| Formula | Case | Functional | Remark | Ru-Cl distance in the transition state (breaking bond) [Å] | Magnitude of the transition state's imaginary frequency (rigid slab) [cm-1] | Net Bader charge on the adsorbate in the transition state [e] | Zero-point correction to the forward barrier [eV] |
|---|---|---|---|---|---|---|---|
| elementary step RuCl2(CO)3* → RuCl(CO)3* + Cl* on O-covered Ru(0001) with 7.9 preadsorbed O atoms per nm² | slab area 1.02 × 10⁻¹⁴ cm² per cell | rev-vdW-DF2 | the barrier may be too high, as the path starts above the reactants' lowest state | 3.39 | 38 | -0.62 | 0.01 |